Q: What does HSE06 ΔSCF on r2SCAN+rVV10 geometries give for a surface Hf atom (bonded to 6 O, and to N of the adsorbate; 1.8 Å below the adsorbate-free surface's top heavy atom) beside intact adsorbed NH3 on hydroxylated monoclinic HfO$_{2}$(-111) surface (2.3 terminal OH/nm², 2.3 bridging OH/nm²) (adsorbed at an areal density of 0.76/nm²) (remark: its lab check passed, but had no case like this; less sure for a transition metal in a compound)?
A: The XPS chemical shift of Hf 4f7/2 from the substrate component is 0.13 eV.